When CH₃OH(a) → CH₃(a) + OH(a) on Ir(211) precovered with 9.1 × 10¹⁴ CO/cm² (A = 1.09 nm²) is calculated with harmonic transition-state theory on rev-vdW-DF2 (remark: this method missed its lab check on clean surfaces' barriers; only an estimate, as no saddle converged), the log10 of the forward rate constant in s⁻¹ at 200 °C is -5.5, the log10 of the forward rate constant in s⁻¹ at 300 °C is -2.5, the log10 of the forward rate constant in s⁻¹ at 400 °C is -0.3, the log10 kb (s⁻¹ per site, unit coverages) at 300 °C is 1.5 and the log10 of the reactive uptake coefficient at 300 °C, excluding site blocking by the layer is -14.0.
When the reaction CoCp(CO)2* → Co(CO)2* + (Cp)* on Co/Si-terminated CoSi(100) precovered with 1.9 (Cp) per nm² (A = 1.56 nm²) is calculated with harmonic transition-state theory on optB88-vdW//rev-vdW-DF2 (remark: the same calculation in rev-vdW-DF2 missed its lab check on clean surfaces' barriers; an adsorbed state may be short-lived; the barrier may be far too high, as the path may not begin at the reactant's lowest pose; may be too fast, as any rise to the separated fragments isn't counted), the log10 of the forward rate constant in s⁻¹ at 200 °C is 7.4, the log10 of the forward rate constant in s⁻¹ at 300 °C is 8.6 and the log10 of the forward rate constant in s⁻¹ at 400 °C is 9.4.
When the reaction MoCp(CO)2(NO)* → Mo(CO)2(NO)* + (Cp)* on Mo(110) precovered with 6.8 O per nm² (A = 1.75 nm²) is calculated with harmonic transition-state theory on optB88-vdW//rev-vdW-DF2 (remark: the same calculation in rev-vdW-DF2 missed its lab check on clean surfaces' barriers; an adsorbed state may be short-lived; DFT didn't follow the whole path; the saddle is mainly another motion than the bond's breaking; may be too fast, as any rise to the separated fragments isn't counted), the log10 of the forward rate constant in s⁻¹ at 200 °C is -22.3, the log10 of the forward rate constant in s⁻¹ at 300 °C is -16.0 and the log10 of the forward rate constant in s⁻¹ at 400 °C is -11.6.
When the reaction HI* + O* → OH* + I* on Sc/Si-terminated ScSi(010) (axes c < a < b) is calculated with harmonic transition-state theory on r²SCAN+rVV10//rev-vdW-DF2 (remark: the same calculation in rev-vdW-DF2 missed its lab check on barriers), the log10 k_fwd (s⁻¹ per site, unit coverages) at 200 °C is 12.6, the log10 k_fwd (s⁻¹ per site, unit coverages) at 300 °C is 12.5, the log10 k_fwd (s⁻¹ per site, unit coverages) at 400 °C is 12.5 and the log10 kb (s⁻¹ per site, unit coverages) at 300 °C is -8.6.
We ran harmonic transition-state theory on rev-vdW-DF2 on the reaction Al(CH3)3* → Al(CH3)2* + CH3* on Al-terminated RuAl(100) precovered with 1.9 chd per nm² (1.61 nm² cell, chd: 1,3-cyclohexadiene) (remark: this method missed its lab check on clean surfaces' barriers) and found that its log10 of the forward rate constant in s⁻¹ at 200 °C is 4.2, its log10 of the forward rate constant in s⁻¹ at 300 °C is 5.8, its log10 of the forward rate constant in s⁻¹ at 400 °C is 6.9 and its log10 of the reactive uptake coefficient at 300 °C, excluding site blocking by the layer is -0.5.
We ran harmonic transition-state theory on rev-vdW-DF2 on the fragmentation of adsorbed SiHCl₃ into adsorbed SiCl₃ and one hydrogen adatom on the Si-terminated (111) face of C54 TiSi₂ precovered with bromine at an areal density of 8.8 atoms/nm² (A = 1.36 nm²) (remark: this method missed its lab check on clean surfaces' barriers; the surface itself rearranges; the layer has a lower arrangement that the search missed; the search may have missed a lower arrangement of the layer; may include a further rebuilding of the surface; the layer is metastable; may be too fast, as any rise to the separated fragments isn't counted) and found that its log10 of the forward rate constant in s⁻¹ at 200 °C is -3.1, its log10 of the forward rate constant in s⁻¹ at 300 °C is -0.2 and its log10 of the forward rate constant in s⁻¹ at 400 °C is 1.8.
When MoOCl₄* → MoCl₄* + O* on Cl-precovered, Si-terminated Mo₃Si(110) (7.4 Cl/nm²) (A = 1.35 nm²) is calculated with harmonic transition-state theory on r²SCAN+rVV10//rev-vdW-DF2 (remark: the same calculation in rev-vdW-DF2 missed its lab check on clean surfaces' barriers; the layer rearranges into a higher form than its reference, and a lower one may exist; may be too fast, as any rise to the separated fragments isn't counted), the log10 of the forward rate constant in s⁻¹ at 200 °C is -2.7, the log10 of the forward rate constant in s⁻¹ at 300 °C is -0.3 and the log10 of the forward rate constant in s⁻¹ at 400 °C is 1.4.
We ran harmonic transition-state theory on r²SCAN+rVV10//rev-vdW-DF2 on the reaction Ru(cymene)(chd)* + O* → Ru(cymene)* + cyclo[CH(O)CH2CH2CHCHCH]* on Ru(10-15) (chd: 1,3-cyclohexadiene, cymene: p-cymene) (remark: the same calculation in rev-vdW-DF2 missed its lab check on barriers; an adsorbate's ring lies on the surface, and has nearly left its metal; the barrier may be far too high, as the path may not begin at the reactant's lowest pose; only an estimate, as no saddle converged) and found that its log10 k_fwd (s⁻¹ per site, unit coverages) at 200 °C is -5.7, its log10 k_fwd (s⁻¹ per site, unit coverages) at 300 °C is -2.3, its log10 k_fwd (s⁻¹ per site, unit coverages) at 400 °C is 0.1 and its log10 kb (s⁻¹ per site, unit coverages) at 300 °C is 3.5.
We ran harmonic transition-state theory on RPBE//rev-vdW-DF2 on CH₃C(O)CHCCH₂* → CH₃CCHCCH₂* + O*, Al/Cu-terminated η2-CuAl(001), axes b < c < a (remark: the surface itself rearranges) and found that its log10 of the forward rate constant in s⁻¹ at 200 °C is 1.1, its log10 of the forward rate constant in s⁻¹ at 300 °C is 3.1, its log10 of the forward rate constant in s⁻¹ at 400 °C is 4.4, its log10 kb (s⁻¹ per site, unit coverages) at 300 °C is -0.1 and its log10 of the reactive sticking coefficient at 300 °C is 0.0.
We ran harmonic transition-state theory on r²SCAN+rVV10//rev-vdW-DF2 on the reaction Rh(CH2CHCHCH2)(Cp)* + O* → Rh(CH2CHCHCH2)* + cyclo[CH(O)CHCHCHCH]* on Rh(111) precovered with 10.2 O per nm² (A = 1.57 nm²) (remark: the same calculation in rev-vdW-DF2 missed its lab check on clean surfaces' barriers; an adsorbate's ring lies on the surface, and has nearly left its metal; the barrier may be too high, as the path starts above the reactants' lowest state; the barrier may be too low, as DFT didn't follow the whole path; DFT didn't follow the whole path; the slab's lower magnetic state isn't used; may be too fast, as any rise to the separated fragments isn't counted) and found that its log10 k_fwd (s⁻¹ per site, unit coverages) at 200 °C is -6.1, its log10 k_fwd (s⁻¹ per site, unit coverages) at 300 °C is -2.7 and its log10 k_fwd (s⁻¹ per site, unit coverages) at 400 °C is -0.3.
When the reaction HfCl4* + SiH3* → HfCl3* + SiH3Cl* on Si-terminated HfSi(210) (axes b < c < a) is calculated with harmonic transition-state theory on rev-vdW-DF2 (remark: this method missed its lab check on barriers), the log10 k_fwd (s⁻¹ per site, unit coverages) at 200 °C is 3.3, the log10 k_fwd (s⁻¹ per site, unit coverages) at 300 °C is 5.0, the log10 k_fwd (s⁻¹ per site, unit coverages) at 400 °C is 6.2 and the log10 kb (s⁻¹ per site, unit coverages) at 300 °C is 8.9.
When the reaction PH* → H* + P* on Cu(111) is calculated with harmonic transition-state theory on optB88-vdW//rev-vdW-DF2 (remark: the same calculation in rev-vdW-DF2 missed its lab check on barriers), the log10 of the forward rate constant in s⁻¹ at 200 °C is 8.9, the log10 of the forward rate constant in s⁻¹ at 300 °C is 9.6, the log10 of the forward rate constant in s⁻¹ at 400 °C is 10.1 and the log10 kb (s⁻¹ per site, unit coverages) at 300 °C is 9.1.
We ran harmonic transition-state theory on rev-vdW-DF2 on surface Co(CO)(NO) splitting into Co(NO) and CO, all adsorbed, on Al/Co-terminated CoAl(110) precovered with 11.0 O per nm² (A = 0.91 nm²) (remark: this method missed its lab check on clean surfaces' barriers; the surface itself rearranges; the program warned about an electronic state) and found that its log10 of the forward rate constant in s⁻¹ at 200 °C is 8.0, its log10 of the forward rate constant in s⁻¹ at 300 °C is 9.0 and its log10 of the forward rate constant in s⁻¹ at 400 °C is 9.7.
We ran harmonic transition-state theory on rev-vdW-DF2 on the transfer of one hydrogen atom from Si₃H₈* to the surface, leaving SiH₃SiH₂SiH₂*, on NiSi(111) (Ni/Si-terminated, 1.7 preadsorbed CH₂CHCH₂/nm²) (A = 1.16 nm²) (remark: this method missed its lab check on clean surfaces' barriers; the saddle has no imaginary mode on a rigid slab; the saddle is mainly another motion than the bond's breaking) and found that its log10 of the forward rate constant in s⁻¹ at 200 °C is 11.1, its log10 of the forward rate constant in s⁻¹ at 300 °C is 11.3, its log10 of the forward rate constant in s⁻¹ at 400 °C is 11.4 and its log10 kb (s⁻¹ per site, unit coverages) at 300 °C is 1.5.
When the reaction Al(iPr-amd)(CH3)2* → Al(iPr-amd)(CH3)* + CH3* on Al-terminated NiAl(100) (iPr-amd: N,N'-diisopropylacetamidinate) is calculated with harmonic transition-state theory on r²SCAN+rVV10//rev-vdW-DF2 (remark: the same calculation in rev-vdW-DF2 missed its lab check on barriers), the log10 of the forward rate constant in s⁻¹ at 200 °C is 8.0, the log10 of the forward rate constant in s⁻¹ at 300 °C is 8.9, the log10 of the forward rate constant in s⁻¹ at 400 °C is 9.5, the log10 kb (s⁻¹ per site, unit coverages) at 300 °C is 1.0 and the log10 of the reactive sticking coefficient at 300 °C is 0.0.
We ran harmonic transition-state theory on RPBE//rev-vdW-DF2 on the reaction Si₂H₆* → SiH₃SiH₂* + H* on Ru/Si-terminated CsCl-type RuSi(110) with 3.1 PF₃ per nm² preadsorbed (A = 0.97 nm²) (remark: an adsorbate has partly split; it may split as it lands) and found that its log10 of the forward rate constant in s⁻¹ at 200 °C is 6.3, its log10 of the forward rate constant in s⁻¹ at 300 °C is 7.5 and its log10 of the forward rate constant in s⁻¹ at 400 °C is 8.3.
When CH(a) → C(a) + H(a) over the Si/Ti-terminated Ti₅Si₃(0001) facet is calculated with harmonic transition-state theory on rev-vdW-DF2 (remark: this method missed its lab check on barriers; the program warned about an electronic state), the log10 of the forward rate constant in s⁻¹ at 200 °C is 4.7, the log10 of the forward rate constant in s⁻¹ at 300 °C is 6.1 and the log10 of the forward rate constant in s⁻¹ at 400 °C is 7.1.
When Co(CH₂CHCH₂)(CO)₃* → Co(CH₂CHCH)(CO)₃* + H* on Co-precovered, Si-terminated CoSi₂(111) (6.1 Co/nm²) (A = 1.49 nm²) is calculated with harmonic transition-state theory on RPBE//rev-vdW-DF2 (remark: a bond is so stretched that an adsorbate may be little more than its pieces; may be too fast, as any rise to the separated fragments isn't counted; further bonds break past the saddle), the log10 of the forward rate constant in s⁻¹ at 200 °C is -0.8, the log10 of the forward rate constant in s⁻¹ at 300 °C is 1.6 and the log10 of the forward rate constant in s⁻¹ at 400 °C is 3.4.
When MoF₆* + Si* ⟶ MoF₅* + SiF* on the mixed Mo-Si termination of tetragonal MoSi₂(110) is calculated with harmonic transition-state theory on optB88-vdW//rev-vdW-DF2 (remark: the same calculation in rev-vdW-DF2 missed its lab check on barriers; a lower path, on which other bonds change too, may exist; the barrier may be too low, as DFT didn't follow the whole path), the log10 k_fwd (s⁻¹ per site, unit coverages) at 200 °C is 5.4, the log10 k_fwd (s⁻¹ per site, unit coverages) at 300 °C is 6.8, the log10 k_fwd (s⁻¹ per site, unit coverages) at 400 °C is 7.7 and the log10 kb (s⁻¹ per site, unit coverages) at 300 °C is -7.9.
When Al(CH₃)₂F(a) → Al(CH₃)F(a) + CH₃(a) on the platinum (111) surface is calculated with harmonic transition-state theory on r²SCAN+rVV10//rev-vdW-DF2 (remark: the same calculation in rev-vdW-DF2 missed its lab check on barriers; a bond is so stretched that an adsorbate may be little more than its pieces; further bonds break past the saddle), the log10 of the forward rate constant in s⁻¹ at 200 °C is 11.6, the log10 of the forward rate constant in s⁻¹ at 300 °C is 11.8, the log10 of the forward rate constant in s⁻¹ at 400 °C is 11.9 and the log10 kb (s⁻¹ per site, unit coverages) at 300 °C is 7.3.
When the reaction HfH(cyclo[CCHCHCHCH])Cp(NH)* → HfHCp(NH)* + cyclo[CCHCHCHCH]* on Hf/N-terminated HfN(100) is calculated with harmonic transition-state theory on optB88-vdW//rev-vdW-DF2 (remark: the same calculation in rev-vdW-DF2 missed its lab check on barriers; only an estimate, as no saddle converged), the log10 of the forward rate constant in s⁻¹ at 200 °C is -2.4, the log10 of the forward rate constant in s⁻¹ at 300 °C is 0.2, the log10 of the forward rate constant in s⁻¹ at 400 °C is 2.1 and the log10 kb (s⁻¹ per site, unit coverages) at 300 °C is 5.5.
We ran harmonic transition-state theory on optB88-vdW//rev-vdW-DF2 on Ta(CH₃)₃Cl₂* + NH* formation from Ta(CH₃)₃(NH)Cl₂* on the (10-11) plane of ε-TaN with a terminating N layer (remark: the same calculation in rev-vdW-DF2 missed its lab check on barriers; no saddle, and the path may rise further) and found that its log10 of the forward rate constant in s⁻¹ at 200 °C is -6.6, its log10 of the forward rate constant in s⁻¹ at 300 °C is -3.1, its log10 of the forward rate constant in s⁻¹ at 400 °C is -0.7 and its log10 kb (s⁻¹ per site, unit coverages) at 300 °C is -14.1.
We ran harmonic transition-state theory on r²SCAN+rVV10//rev-vdW-DF2 on Ni(tmeda)Cl₂(ads) + Al(C₂H₅)₂(ads) → Ni(tmeda)Cl(ads) + Al(C₂H₅)₂Cl(ads) on Ni₂Al₃(10-11) with Al termination (tmeda: tetramethylethylenediamine) (remark: the same calculation in rev-vdW-DF2 missed its lab check on barriers) and found that its log10 k_fwd (s⁻¹ per site, unit coverages) at 200 °C is 4.4, its log10 k_fwd (s⁻¹ per site, unit coverages) at 300 °C is 5.8, its log10 k_fwd (s⁻¹ per site, unit coverages) at 400 °C is 6.7 and its log10 kb (s⁻¹ per site, unit coverages) at 300 °C is 2.5.